1. tetragonal Mn2B (I4/mcm): r²SCAN0 cell parameter a 5.459 Å, unit cell dimension c 4.801 Å; vs observed: a = 5.148, c = 4.208 Å (CuAl2 type, X-ray diffraction)